Calculated properties

We ran HSE06-D3(BJ)//r2SCAN+rVV10 with a CCSD(T) cluster correction on the etch step (*N)SiF3 + HF(g) → *NH + SiF4(g) (HF breaking the last Si-N back bond, with a neighbouring group of the surface as the proton's relay; once the site has reacted with 2 HF) on β-Si$_{3}$N$_{4}$(0001) with a mixed termination of 6.0 OH nm⁻² and 6.0 NH nm⁻² (cell area 1.50 nm²) (remark: not checked against measurements; the surface is metastable, as it has a lower form) and found that its energy of adsorption before reaction (negative = favourable) is -0.52 eV, its reaction energy ΔE$_{r}$ (free reactants → free products) is -0.54 eV and its reaction energy from separated reactants to adsorbed products is -0.91 eV.